Crystal & Symmetry & Case & Method & Result \\
\hline
Ti₃Sn & Pm-3m & Zr-for-Sn substitution, 1 in 8 & GGA-PBEsol & N(E) within ~0.4 eV of E_F 1.370 states/eV per atom \\
anti-CdI2-type tantalum hemicarbide & - & Ga-for-Ta substitution, 5.56% Ga & r²SCAN-L & N(E) within ~0.4 eV of E_F 0.281 states/eV per atom \\
Ti4Mo3Al9 & P4/mmm & neutral Mo vacancy (site 2 of 2), 32-atom cell & HSE & N(E) within ~0.4 eV of E_F 0.455 states/eV per atom \\
Mg4Pt3 & R-3m & Ni substituting for Pt (14-fold site), 1 in 12 & r²SCAN & N(E) within ~0.4 eV of E_F 0.323 states/eV per atom \\
ordered Si₀.₅Ge₀.₃₁₂₅Sn₀.₁₈₇₅ & P1 & - & GGA-PBEsol & N(E) within ~0.4 eV of E_F 0.126 states/eV per atom \\
ordered ScP₀.₅As₀.₅ & R-3m & neutral Li interstitial defect, 28-atom cell & r²SCAN+D3(BJ) & N(E) within ~0.4 eV of E_F 0.138 states/eV per atom \\
Y₆BiO₁₂ & R-3 & - & r²SCAN & N(E) within ~0.4 eV of E_F 0.577 states/eV per atom \\
Au₁₂Ag₃Cu & P4/mmm & neutral Au vacancy (site 3 of 5), 32-atom cell & r²SCAN & N(E) within ~0.4 eV of E_F 0.286 states/eV per atom \\
Hf₆NiGa₂ & P-62m & Zr-for-Hf substitution (14-fold site), 16.7% Zr & LAK & N(E) within ~0.4 eV of E_F 0.840 states/eV per atom \\
HfZrSbAs & P-3m1 & Zn-for-As substitution (next to 6 Zr), 1 in 8 & HSE & N(E) within ~0.4 eV of E_F 0.333 states/eV per atom \\
Pt2Cu3Al4 & P2/m & neutral B interstitial, 36-atom cell & r²SCAN & N(E) within ~0.4 eV of E_F 0.333 states/eV per atom \\
PdAl₃ & Pnma & Ga-for-Al substitution (9-fold site), 1 in 24 & HSE & N(E) within ~0.4 eV of E_F 0.222 states/eV per atom \\
Zr3N2S & P63/mmc & C substituting for S, 1 in 6 & GGA-PBEsol & N(E) within ~0.4 eV of E_F 0.352 states/eV per atom \\
D019 Ti3In & P63/mmc & - & SOGGA & N(E) within ~0.4 eV of E_F 1.286 states/eV per atom \\
NbW₃S₇Se & Cm & As-for-S substitution (site 4 of 7), 1 in 14 & r²SCAN+D3(BJ) & N(E) within ~0.4 eV of E_F 0.280 states/eV per atom \\
LaY₂Ni₄Zn₂ & C2/m & Sc-for-Y substitution, 1 in 8 & GGA-PBEsol & N(E) within ~0.4 eV of E_F 0.696 states/eV per atom \\
MgLaSc2Pd4 & R-3m & Hf substituting for Sc, 1 in 8 & GGA-PBEsol & N(E) within ~0.4 eV of E_F 0.647 states/eV per atom \\
Y₃NbRu₄ & P4/mmm & neutral Y vacancy (14-fold site), 32-atom cell & BEEF-vdW & N(E) within ~0.4 eV of E_F 0.721 states/eV per atom \\
NbCuAl & I4mm & neutral H interstitial defect, 27-atom cell & r²SCAN+SOC & N(E) within ~0.4 eV of E_F 0.364 states/eV per atom \\
Hf2CSb & P63/mmc & - & HSE & N(E) within ~0.4 eV of E_F 0.367 states/eV per atom \\
CaYAl2Si2 & C2/m & - & BEEF-vdW & N(E) within ~0.4 eV of E_F 0.397 states/eV per atom \\
CaRhNiSi₂ & I-4m2 & neutral Si vacancy, 25-atom cell & r²SCAN & N(E) within ~0.4 eV of E_F 0.515 states/eV per atom \\
NbVRu₂ & P4/mmm & neutral Nb vacancy, 32-atom cell & GGA-PBEsol & N(E) within ~0.4 eV of E_F 0.976 states/eV per atom \\
orthorhombic La₂CoO₄ & - & neutral Co vacancy, 28-atom cell & HSE & N(E) within ~0.4 eV of E_F 0.000 states/eV per atom; net spin magnetization integrated over the cell 7 μ_B; largest single-site spin moment (m_max) 2.604 μ_B \\
AuCuSn2 & P-1 & - & GGA-PBEsol & N(E) within ~0.4 eV of E_F 0.360 states/eV per atom \\
Mo2Ir3Rh3 & P-6m2 & neutral Mo-on-Ir antisite, 24-atom cell & BEEF-vdW & N(E) within ~0.4 eV of E_F 0.712 states/eV per atom \\
In₃Cu₂Co₂Sb₃ & P3m1 & Ru-for-Co substitution (next to 1 Cu, 1 In and 6 Sb), 1 in 6 & HISS & N(E) within ~0.4 eV of E_F 0.306 states/eV per atom \\
cubic niobium stannide & - & Co-for-Nb substitution, 1 in 24 & HSE & N(E) within ~0.4 eV of E_F 0.746 states/eV per atom \\
Co2Pt5Ni5 & C2/m & - & r²SCAN & N(E) within ~0.4 eV of E_F 0.956 states/eV per atom; spin polarization near the Fermi level -62.78 %; largest single-site spin moment (m_max) 2.156 μ_B \\
CaHg₂ & P6/mmm & - & GGA-PBEsol & N(E) within ~0.4 eV of E_F 0.456 states/eV per atom \\
Ba6NiAu & P-31c & - & r²SCAN & N(E) within ~0.4 eV of E_F 0.910 states/eV per atom \\
HfNbSn₂S₈ & P3m1 & vanadium-for-Sn substitution (site 2 of 2), 1 in 6 & TM & N(E) within ~0.4 eV of E_F 0.235 states/eV per atom; largest single-site spin moment (m_max) 1.147 μ_B \\